First-principles data

[DFT (r2SCAN)] ordered CuTe0.75Se0.25 [Pmm2]: mass per unit volume = 6.47 g/cm^3, energy relative to the most stable decomposition products = 34 meV/atom, cohesive energy (E_coh) = 3.20 eV per atom, D(E_F) = 0.39 per eV per atom
[r2SCAN+rVV10] BiInTe [Pnma]: mass per unit volume = 7.23 g/cm^3, energy relative to the most stable decomposition products = -13 meV/atom, cohesive energy (E_coh) = 2.87 eV per atom